{"compound": "vitreous Zr2Al2O7", "system": "one H2O molecule, most favorable site in one cell, center to nearest glass atom 2.06 Å before insertion, shortest contact after insertion 1.32 Å for H–O, no thermal motion", "method": "r2SCAN+rVV10", "remark": "a learned potential made the glass; bonds of the glass change; for the intact gas, which may also react with the glass", "harmonic wavenumber of the guest with the glass held still (7th highest mode) [cm-1]": 420, "harmonic wavenumber of the guest with the glass held still (8th highest mode) [cm-1]": 300, "harmonic wavenumber of the guest with the glass held still (9th highest mode) [cm-1]": 270}
{"compound": "HF adsorbed on the clean NiO(100) surface", "system": "adsorbed as the whole molecule, 0.73 per square nanometre", "method": "HSE06-D3//r2SCAN+rVV10", "remark": "not checked against measurements; no Hubbard U; at best metastable, as a reacted form is lower in r2SCAN+rVV10", "adsorption energy (negative if bound) [eV]": -0.63}
{"compound": "Al(CH3CH(CH2)CH3)3Cl on Al-terminated RuAl(100)", "method": "rev-vdW-DF2", "remark": "this method missed its lab check", "formation energy (against Al(s), CH4(g), HCl(g) and H2(g)) [eV]": 4.27}
{"compound": "H interstitial near the SiO2/4H-SiC(1-100) interface", "system": "amorphous SiO2 layer, 0.9 Å away from interface 1, bonded to 1 oxygen atom(s) when the charge is +1 and 1 when it is -1", "method": "TASK", "remark": "one site in one model; the H stays a proton, with its electrons on the stack's own atoms; the same calculation in HSE06 missed its lab check", "transition level above valence band of 4H-SiC (+1/-1) [eV]": 1.08}